Calculated properties

crystal & theory & remark & result \\
\hline
MgWO$_4$(110) deposited on CuBS$_2$(101) & r2SCAN+rVV10 & - & ideal work of separation (W$_{sep}$) 0.581 J/m^2; minimum interfacial distance 1.94 Å; interface dipole (ID) 0.327 eV \\
1T'-MoTe$_2$(001) deposited on K$_3$Sb(10$\bar{1}$0), coincidence cell 2 & r2SCAN+rVV10 & this method failed a lab check: work of separation & ideal work of separation (W$_{sep}$) 0.394 J/m^2 \\
RuO$_2$(110) deposited on InTe(100) & r2SCAN+rVV10 & - & ideal work of separation (W$_{sep}$) 1.29 J/m^2; minimum interfacial distance 2.07 Å; contact potential V$_c$ 1.11 eV \\
P4/mmm NbRu(111) on Pmc21 AlGaN2(100) [wurtzite (11-20)] & r2SCAN+rVV10 & this method failed a lab check: work of separation & ideal work of separation (W$_{sep}$) 3.58 J/m^2 \\
ZnO(0001)A deposited on AgCd$_2$GaS$_4$(110), coincidence cell 2 & r2SCAN+rVV10 & - & ideal work of separation (W$_{sep}$) 1.32 J/m^2; minimum interfacial distance 2.23 Å; interface dipole (ID) -1.25 eV \\
tetragonal HfO$_2$(101) deposited on cubic ZrO$_2$(111) & r2SCAN+rVV10 & - & ideal work of separation (W$_{sep}$) 2.88 J/m^2; minimum interfacial distance 2.07 Å; interface dipole (ID) 0.126 eV \\
TaNi$_3$(001) deposited on ZnPtF$_6$(01$\bar{1}$2) & r2SCAN+rVV10 & this method failed a lab check: work of separation & ideal work of separation (W$_{sep}$) 1.30 J/m^2 \\
P2/c ScNbO4(010) on P-421m BaS3(001) & r2SCAN+rVV10 & - & ideal work of separation (W$_{sep}$) 0.559 J/m^2; minimum interfacial distance 2.62 Å; interface dipole (ID) -0.174 eV \\